{"compound": "La4SbTe7", "space_group": "P-4m2, no. 115", "system": "neutral missing Te atom (site 3 of 5), 24-atom supercell", "method": "WC", "density of states N(E) averaged over approximately EF ± 0.4 eV [states/eV per atom]": 0.180}
{"compound": "Ba3ScRu2O9", "space_group": "P-3m1, no. 164", "system": "neutral native Ba interstitial, 30-atom supercell", "method": "GGA-PBEsol", "remark": "doubtful", "density of states N(E) averaged over approximately EF ± 0.4 eV [states/eV per atom]": 0.416, "net spin magnetic moment per cell [μB]": 0.000, "largest local magnetic moment (spin contribution) [μB]": 0.887}
{"compound": "TiMnCoSn", "space_group": "F-43m", "system": "Fe substituting for Mn, 1 in 8", "method": "GGA-PBEsol", "density of states N(E) averaged over approximately EF ± 0.4 eV [states/eV per atom]": 0.622, "degree of spin polarisation around EF [%]": 8.85, "net spin magnetic moment per cell [μB]": 0.985, "largest local magnetic moment (spin contribution) [μB]": 0.872}
{"compound": "SrRhIrGe2", "space_group": "I-4m2, no. 119", "system": "neutral antisite Ge on the Rh sublattice, 25-atom supercell", "method": "rSCAN", "density of states N(E) averaged over approximately EF ± 0.4 eV [states/eV per atom]": 0.358}